Q: What does LDA give for AlCu (space group I41/amd)?
A: The calculated band gap Eg is 0.00 eV.
In experiments on AlCu (C2/m), the band gap is 0 eV (metallic, no gap).

Task: estimate the HSE06 result for HfAg2 (space group P6/mmm).
Answer: calculated band gap Eg 0.00 eV

Q: What does HSE06 give for HfTi2AlB (space group P4/mmm)?
A: The calculated band gap Eg is 0.00 eV.

Q: What does HSE06 give for KClF2 (space group R-3m) (remark: doubtful: the cell's symmetry or starting geometry may have kept it from a lower structure)?
A: The calculated band gap Eg is 5.27 eV.

Task: estimate the OFR2 result for ordered Sc0.8Al0.2N (space group Immm).
Answer: calculated band gap Eg 0.36 eV

Q: What does HISS give for phi-AgIn2 (space group I4/mcm)?
A: The calculated band gap Eg is 0.00 eV.
Measurements on it find a band gap of 0 eV (C16, a metal, no gap).

Q: What does HSE06 give for CaLaIrGa (space group Amm2)?
A: The calculated band gap Eg is 0.00 eV.

Task: estimate the HSE06 result for Ag2SbS3 (space group Imm2) (remark: doubtful: it relaxed to a cell whose proportions differ from the given one's by over 8%).
Answer: calculated band gap Eg 0.00 eV

Q: What does M06-SX give for ScGaN2 (space group P4mm) (on the lattice of ScAlN2)?
A: The calculated band gap Eg is 1.72 eV.

Task: estimate the HSE06 result for Ti3Au (space group P4/mmm).
Answer: calculated band gap Eg 0.00 eV
When Ti3Au (A15, Pm-3n) is measured, the band gap is 0 eV (a metal, no gap).

Task: estimate the HSE06 result for Rb4AuBr2Cl (space group P2/m).
Answer: calculated band gap Eg 3.98 eV

Q: What does LDA give for ordered Cs1.5Rb0.5Se (space group P-4m2) (0.5 GPa)?
A: The calculated band gap Eg is 1.65 eV.

Task: estimate the HSE06 result for MgY2HfO6 (space group R-3).
Answer: calculated band gap Eg 6.19 eV

Q: What does HSE06 give for copper(II) metavanadate (space group P-1) (uniaxially strained by -0.5% along [001])?
A: The calculated band gap Eg is 3.49 eV.

Task: estimate the HSE06 result for PtCd2In (space group P4/mmm).
Answer: calculated band gap Eg 0.00 eV

Q: What does B3LYP give for PbCd3Se3Te (space group Pmm2)?
A: The calculated band gap Eg is 2.37 eV.

Task: estimate the B1WC result for BaPbS2 (space group R-3m).
Answer: calculated band gap Eg 2.58 eV

Task: estimate the HSE12s result for Sc2Se2Te (space group Immm).
Answer: calculated band gap Eg 1.22 eV

Q: What does HISS give for PdSnSb2 (space group Cmmm)?
A: The calculated band gap Eg is 0.00 eV.

Q: What does HISS give for ordered Na1.75Li0.25O (space group Imm2)?
A: The calculated band gap Eg is 3.37 eV.

Q: What does B1WC give for zinc blende indium monoantimonide (space group F-43m) (2 GPa)?
A: The calculated band gap Eg is 0.59 eV.
In experiments on InSb (sphalerite, F-43m) at ambient pressure, the band gap is 0.17 eV (300 K, direct).

Q: What does HSEsol give for CrCuTe4 (space group P2/m) (biaxially strained by +3% in the (100) plane)?
A: The calculated band gap Eg is 0.00 eV.

Task: estimate the HSE06 result for TiPdAu (space group I4mm) (-1% biaxial strain in the (110) plane).
Answer: calculated band gap Eg 0.00 eV

Q: What does GW (G₀W₀@PBE) give for CsRbHCl (space group R3m) (biaxially strained by -0.8% in the (0001) plane)?
A: The calculated band gap Eg is 5.46 eV.